Calculated properties

Task: estimate the DD-RSH-CAM result for a magnesium vacancy in calcium magnesium metasilicate (C2/c).
Answer: ε(-1/-2) − E_v 4.22 eV and E_c − ε(-1/-2) 4.82 eV

Q: What does HSE06 give for a magnesium vacancy in magnesium germanium nitride (I-42d) (remark: further charges may be stable)?
A: The ε(+4/+2) − E_v is 0.35 eV, the E_c − ε(+4/+2) is 3.60 eV, the ε(+2/0) − E_v is 0.67 eV, the E_c − ε(+2/0) is 3.29 eV, the ε(0/-1) − E_v is 1.47 eV and the E_c − ε(0/-1) is 2.49 eV.

Task: estimate the r²SCAN with HSE06 band edges result for a silicon dopant on a gallium site in W2GaLiO8 (P2/c) (remark: further charges may be stable).
Answer: ε(+1/0) − E_v 3.76 eV and E_c − ε(+1/0) 0.92 eV

Task: estimate the r²SCAN+rVV10 with HSE06 band edges result for an indium vacancy in GaInAg2Te4 (I-4) (remark: further charges may be stable).
Answer: ε(0/-1) − E_v 0.18 eV, E_c − ε(0/-1) 0.95 eV, ε(-1/-2) − E_v 0.49 eV, E_c − ε(-1/-2) 0.64 eV, ε(-2/-3) − E_v 0.63 eV and E_c − ε(-2/-3) 0.50 eV

Task: estimate the r²SCAN with HSE06 band edges result for C on O's site in PbAs2O6 (P-31m) (remark: further charges may be stable).
Answer: ε(+2/0) − E_v 1.65 eV, E_c − ε(+2/0) 2.21 eV, ε(0/-2) − E_v 2.75 eV and E_c − ε(0/-2) 1.11 eV

Q: What does HSE06 give for a sulfur vacancy in SnCuTb3S7 (P6_3) (site 6c at 0.08 0.56 0.26) (remark: further charges may be stable; 4f levels left out)?
A: The ε(+2/0) − E_v is 0.86 eV and the E_c − ε(+2/0) is 1.70 eV.

Task: estimate the HSE06 result for interstitial F in Lu(SeO3)F (P21/m).
Answer: ε(+1/-1) − E_v 1.17 eV and E_c − ε(+1/-1) 4.24 eV

Task: estimate the HSE06 result for a copper interstitial defect in molybdenite (molybdenum disulfide) (P6_3/mmc).
Answer: ε(+1/0) − E_v 1.29 eV and E_c − ε(+1/0) 0.16 eV

Q: What does HSE06 give for N on O's site in La3SbO3 (C2/m) (site 4i at 0.34 0 0.99)?
A: The ε(0/-1) − E_v is 0.00 eV and the E_c − ε(0/-1) is 1.30 eV.

Task: estimate the r²SCAN with HSE06 band edges result for a chromium dopant on a carbon site in Si2CN4 (Aea2).
Answer: ε(-1/-2) − E_v 4.21 eV, E_c − ε(-1/-2) 1.57 eV, ε(-2/-3) − E_v 5.18 eV and E_c − ε(-2/-3) 0.59 eV

Task: estimate the HSE06 result for a selenium vacancy in tetradymite-type Bi2Te2Se (remark: further charges may be stable).
Answer: ε(+2/+1) − E_v 0.71 eV, E_c − ε(+2/+1) 0.00 eV, ε(+1/0) − E_v 0.71 eV and E_c − ε(+1/0) 0.00 eV

Task: estimate the HSE06 result for a chromium dopant on an antimony site in stibnite (antimony trisulfide) (site 4c at 0.35 0.25 0.96).
Answer: ε(0/-1) − E_v 1.09 eV and E_c − ε(0/-1) 0.74 eV

Q: What does HSE06 give for a barium dopant on a hafnium site adjacent to a barium dopant on a hafnium site in monoclinic hafnium oxide (P2_1/c) (remark: Ba_Hf–Ba_Hf(-2) has rearranged away from the named sites)?
A: The ε(0/-2) − E_v is 1.88 eV, the E_c − ε(0/-2) is 3.80 eV, the ε(-2/-4) − E_v is 2.09 eV and the E_c − ε(-2/-4) is 3.60 eV.

Q: What does r²SCAN with HSE06 band edges give for a hydrogen interstitial defect in monoclinic TaBiBa2O6 (remark: The perfect crystal gains by a distortion that a defect or a carrier set off in another calculation, so it is probably unstable at 0 K, and these numbers are for the undistorted form)?
A: The ε(+1/-1) − E_v is 2.25 eV and the E_c − ε(+1/-1) is 1.28 eV.

Q: What does r²SCAN give for an oxygen dopant on a nitrogen site adjacent to an yttrium dopant on an aluminum site in wurtzite aluminum nitride?
A: The ε(+1/-1) − E_v is 4.49 eV.

Task: estimate the r²SCAN with HSE06 band edges result for a native oxygen interstitial in hexagonal strontium aluminate (P6_3) (remark: further charges may be stable).
Answer: ε(0/-1) − E_v 2.50 eV, E_c − ε(0/-1) 3.33 eV, ε(-1/-2) − E_v 2.99 eV and E_c − ε(-1/-2) 2.84 eV

Task: estimate the r²SCAN with HSE06 band edges result for an iron interstitial defect in α-alumina (R-3c) (remark: further charges may be stable).
Answer: ε(+4/+3) − E_v 0.56 eV, E_c − ε(+4/+3) 7.53 eV, ε(+3/+2) − E_v 2.08 eV, E_c − ε(+3/+2) 6.01 eV, ε(+2/+1) − E_v 4.96 eV and E_c − ε(+2/+1) 3.14 eV

Task: estimate the r²SCAN with HSE06 band edges result for a zirconium dopant on a terbium site in TbLiSe2 (R-3m) (remark: further charges may be stable; 4f levels left out).
Answer: ε(+1/0) − E_v 1.85 eV and E_c − ε(+1/0) 0.46 eV

Task: estimate the HSE06 result for an oxygen vacancy in HZO (P2_1) (site 2a at 0.43 0.14 0.37) (remark: further charges may be stable).
Answer: ε(-1/-2) − E_v 5.07 eV and E_c − ε(-1/-2) 0.67 eV

Task: estimate the DD-RSH-CAM result for interstitial Sm in Sm2O2(CN2) (P-3m1) (remark: further charges may be stable; 4f levels left out).
Answer: ε(+3/+2) − E_v 3.46 eV, E_c − ε(+3/+2) 2.64 eV, ε(+2/+1) − E_v 3.83 eV, E_c − ε(+2/+1) 2.27 eV, ε(+1/0) − E_v 4.71 eV and E_c − ε(+1/0) 1.39 eV

Task: estimate the DD-RSH-CAM result for an antimony dopant on a tellurium site in sodium ditellurite (C2/c) (site 8f at 0.19 0.41 0.45).
Answer: ε(+1/0) − E_v 1.83 eV, E_c − ε(+1/0) 3.56 eV, ε(0/-1) − E_v 1.93 eV and E_c − ε(0/-1) 3.47 eV

Task: estimate the HSE06 result for interstitial H in Sr2ZnO3 (Pnma).
Answer: ε(+1/-1) − E_v 3.43 eV and E_c − ε(+1/-1) 0.86 eV

Q: What does HSE06 give for a carbon dopant on a phosphorus site in Ga2SbP (I-42d)?
A: The ε(0/-1) − E_v is 0.03 eV and the E_c − ε(0/-1) is 1.57 eV.

Q: What does r²SCAN+rVV10 with HSE06 band edges give for a praseodymium-on-cesium antisite defect in PrCsS2 (R-3m) (remark: further charges may be stable; 4f levels left out)?
A: The ε(+2/+1) − E_v is 2.51 eV and the E_c − ε(+2/+1) is 0.50 eV.

Task: estimate the r²SCAN result for a strontium dopant on a lanthanum site adjacent to a strontium dopant on a lanthanum site in hexagonal lanthanum oxide (remark: the host may rearrange around Sr_La–Sr_La(+1); a lower state of Sr_La–Sr_La(+1) may be missing; the host may rearrange around Sr_La–Sr_La(0)).
Answer: ε(+1/0) − E_v -0.03 eV

Q: What does r²SCAN with HSE06 band edges give for a native sulfur interstitial in VK3O3S (P2_1/m)?
A: The ε(+2/+1) − E_v is 0.59 eV, the E_c − ε(+2/+1) is 3.74 eV, the ε(+1/0) − E_v is 0.60 eV, the E_c − ε(+1/0) is 3.74 eV, the ε(-1/-2) − E_v is 3.70 eV and the E_c − ε(-1/-2) is 0.63 eV.

Task: estimate the r²SCAN+rVV10 with HSE06 band edges result for a magnesium dopant on an aluminum site in AlCdSbS (R3m).
Answer: ε(0/-1) − E_v 0.06 eV and E_c − ε(0/-1) 0.99 eV

Task: estimate the r²SCAN+rVV10 with HSE06 band edges result for a silicon-on-sulfur antisite defect in silicon disulfide (P2_1/c) (site 4e at 0.23 0.61 0.51) (remark: further charges may be stable).
Answer: ε(+4/+3) − E_v 0.01 eV, E_c − ε(+4/+3) 4.07 eV, ε(+3/+2) − E_v 0.27 eV, E_c − ε(+3/+2) 3.81 eV, ε(+2/+1) − E_v 0.67 eV and E_c − ε(+2/+1) 3.42 eV

Q: What does r²SCAN+rVV10 with HSE06 band edges give for a niobium dopant on an indium site in zinc-blende indium arsenide?
A: The ε(+2/+1) − E_v is 0.13 eV, the E_c − ε(+2/+1) is 0.29 eV, the ε(+1/0) − E_v is 0.39 eV and the E_c − ε(+1/0) is 0.04 eV.

Q: What does DD-RSH-CAM give for a fluorine dopant on a selenium site in CdAg2GeTe2Se2 (C2)?
A: The ε(+1/-1) − E_v is 0.87 eV and the E_c − ε(+1/-1) is 0.14 eV.

Q: What does HSE06 give for H vacancy in CsRbPtH2 (R3m) (site 3a at 0 0 0.83)?
A: The ε(+1/0) − E_v is 1.42 eV, the E_c − ε(+1/0) is 1.81 eV, the ε(0/-1) − E_v is 3.14 eV and the E_c − ε(0/-1) is 0.09 eV.

Task: estimate the r²SCAN+rVV10 with HSE06 band edges result for Se on Cd's site in Cd4Te3Se (R3m) (site 3a at 0 0 0.74) (remark: further charges may be stable).
Answer: ε(+1/0) − E_v 0.16 eV and E_c − ε(+1/0) 1.03 eV